Task: estimate the a mean-field microkinetic model on r2SCAN+rVV10//rev-vdW-DF2 (worse than guessing on published processes) result for the thermal ALD process for TaSi$_{2}$ with TaI$_{5}$ as the first precursor and SiH$_{3}$CH$_{3}$ as the second reactant on Si-terminated TaSi$_{2}$(10$\bar{1}$2) (doses: 10 Pa for 2 s then 100 Pa for 10 s, with 5 s purges) (remark: this model missed its lab check; growth from the precursor alone may be false; saturation is unsure, as dense layers rebuild the surface; no growth of TaSi2, with solid TaC favoured; that may be false, as this functional puts deposition too far uphill; not yet steady).
Answer: net Si loading per cycle at T = 100 °C 0.00 atoms/nm² and net Ta loading per cycle at T = 100 °C 0.00 atoms/nm²

Task: estimate the a mean-field microkinetic model on r2SCAN+rVV10//rev-vdW-DF2 (worse than guessing on published processes) result for thermal ALD of TiSi2 on Si-terminated C54-TiSi2(111) from Ti(N(CH3)2)2Cl2, then SiH4, then H2 (doses: 10 Pa for 2 s then 100 Pa for 10 s then 100 Pa for 10 s, with 5 s purges) (remark: this model missed its lab check; growth from the precursor alone may be false; the model has no sink for the precursor's carbon, so any that stays limits growth; some by-products' volatility is assumed; saturation is unsure, as dense layers rebuild the surface; no growth of TiSi2, with solid SiC favoured; that may be false, as this functional puts deposition too far uphill; the precursor alone deposits more if its residues can form a compound).
Answer: net Si loading per cycle at T = 300 °C 0.12 atoms/nm² and net Ti loading per cycle at T = 300 °C 0.058 atoms/nm²

Task: estimate the a mean-field microkinetic model on rev-vdW-DF2 (worse than guessing on published processes) result for thermal ALD of WSi2 on Si-terminated tetragonal WSi2(112) from W(C6H6)2, then SiH4 (doses: 10 Pa for 2 s then 100 Pa for 10 s, with 5 s purges) (remark: this model missed its lab check; the model has no sink for the precursor's carbon, so any that stays limits growth; saturation is unsure, as dense layers rebuild the surface; no growth of WSi2, with solid SiC favoured; that may be false, as this functional puts deposition too far uphill).
Answer: net Si loading per cycle at T = 300 °C 0.00 atoms/nm² and net W loading per cycle at T = 300 °C 0.00 atoms/nm²